Computed values

We ran r²SCAN+rVV10 on a surface Ru atom (bonded to 9 Ru, and to O and C of the adsorbate; level with the adsorbate-free surface's top heavy atom; one of 3 alike) beside intact adsorbed tricarbonyl(2,3-dimethylbutadiene)ruthenium on bare Ru(0001) slab (adsorbate coverage of 0.99 per nm²) (remark: at best metastable, as a reacted form is lower) and found that its shortest Ru-Ru bond distance is 2.55 Å, its longest Ru–Ru bond is 2.77 Å, its bond length between surface Ru and adsorbate O is 2.13 Å and its bond length between surface Ru and adsorbate C is 2.14 Å.